First-principles data

* diamond cubic Si in Fd-3m, N on Si's site next to Pt on Si's site, charge 0, spin 1/2, about C1 symmetry, nucleus: Si with 3 Si at 2.35 to 2.36 Å and 1 Pt at 2.37 Å, 2.37 Å from the atom with the most spin: DD-PBE0 on HSE06 geometries (remark: this charge is never the stable one; the isotropic part lacks core polarization) isotropic ²⁹Si hyperfine coupling a -119 MHz, axial ²⁹Si hyperfine coupling b (A∥ = a + 2b) -18.4 MHz
* GeSi3 in P-4m2, Si-site B (BSi), at the 1c lattice site of an ordered alloy, with 4 silicon neighbours averaging 2.36 Å from the site, grown to favour this defect most, with boron at a chemical potential of -0.06 eV and silicon at 0 eV, taking the pure elements as zero: r²SCAN with HSE06 band edges (remark: not checked against measurements) formation energy with Fermi level at valence band top (charge -1) 1.20 eV, formation energy with Fermi level in mid gap 0.73 eV
* zinc blende GaSb in F-43m, Sb-site Ge (GeSb), 1×10²⁰ cm⁻³ of defects in the -1 charge state, neglecting phonon-carrier scattering: HSE06 (partly with r²SCAN force constants) + T-matrix and Boltzmann transport (remark: the same calculation in r2SCAN missed its lab check on dopants that give free carriers; the defect's scattering is probably a little low) mean phonon-defect scattering rate from the force-constant change alone (0.5 THz) 0.00080 ns⁻¹, mean phonon-defect scattering rate from the force-constant change alone (1 THz) 0.036 ns⁻¹, mean phonon-defect scattering rate from the force-constant change alone (1.5 THz) 1.9 ns⁻¹, mean phonon-defect scattering rate from the force-constant change alone (2 THz) 5.4 ns⁻¹, mean phonon-defect scattering rate from the force-constant change alone (3 THz) 0.62 ns⁻¹
* CHC overlayer on CoAl(110) with both Al and Co exposed, in-plane cell area 0.91 nm²: RPBE//rev-vdW-DF2 (remark: not checked against measurements) mean formation energy per adsorbate (1.1 per nm², against CH4(g) and H2(g)) 3.15 eV, mean formation energy per adsorbate (4.4 per nm², against CH4(g) and H2(g)) 3.01 eV, mean formation energy per adsorbate (5.5 per nm², against CH4(g) and H2(g)) 3.25 eV, mean formation energy per adsorbate (6.6 per nm², against CH4(g) and H2(g)) 3.43 eV, mean formation energy per adsorbate (7.7 per nm², against CH4(g) and H2(g)) 3.74 eV, mean formation energy per adsorbate (8.8 per nm², against CH4(g) and H2(g)) 4.03 eV